DFT results

1. TiSnO4 (space group P2/c), periodic 1/1 multilayer: r2SCAN (remark: doubtful: two programs disagree under PBEsol) refractive index at 589 nm 2.404
2. Ni3Pd3Cd2 (space group P-3m1), periodic 2/2 multilayer: HSE03 (remark: doubtful: the run may have ended in a false, metastable or unconverged electronic or spin state) density of states within about 0.4 eV of the Fermi level 0.360 states/eV per atom, spin polarisation near the Fermi level -24.62 %, largest spin moment on one atom 0.902 μB
3. TiPdAu (space group Cmme), periodic 2/2 multilayer: r2SCAN density of states within about 0.4 eV of the Fermi level 0.445 states/eV per atom
4. Hf3Nb3Sn2 (space group R-3), periodic 2/2 multilayer: HSE06 formation energy -0.25 eV per atom
5. LuSe2 (space group P4/nmm): PBEsol density of states within about 0.4 eV of the Fermi level 0.148 states/eV per atom
6. Ga2AlBP3Sb (space group P3m1), 1 + 1 superlattice: PBEsol volume 19.8 Å³ per atom
7. Sr2Zn2In4SnPb (space group P4mm), periodic 1/1 multilayer: r2SCAN density 6.697 g/cm³, mean distance to the nearest neighbour 2.886 Å
8. MoWCr2Ni2 (space group Pmma), periodic 2/2 multilayer: PET-OMat-S (machine-learned potential) volume 12.6 Å³ per atom
9. Hf2Au2InGa (space group R3m), 2 + 2 superlattice: HSE06 calculated band gap 0.66 eV
10. La2ZrTiSiGe (space group P2221), periodic 1/1 multilayer: PBEsol density of states within about 0.4 eV of the Fermi level 1.210 states/eV per atom
11. CsRbHfF4Br2 (space group Cm), 1 + 1 superlattice: HSE06 (remark: doubtful: it relaxed to a cell whose proportions differ from the given one's by over 8%) calculated band gap 6.12 eV
12. LaPrS2Cl2 (space group P4mm), 1 + 1 superlattice: MGGAC largest spin moment on one atom 1.880 μB
13. CoNiCuSn (space group Amm2), 1 + 1 superlattice: PBEsol volume 12.7 Å³ per atom
14. MgZnC3 (space group P2/m), periodic 1/1 multilayer: HSEsol calculated band gap 1.32 eV
15. MgAlGaSe4 (space group P2), 2 + 2 superlattice: TM electron effective mass 0.21 electron masses
16. Sc2Se3, isolated sheet, parallel-stacked bilayer, Se on top of Se: LDA electron affinity 5.14 eV